With vdW-DF2, we obtain for HNEtMe adsorbed on bare TiN(100) (molecular adsorbate, areal density 0.86 nm⁻²) a shortest N_ads–Ti_surf bond distance of 2.45 Å.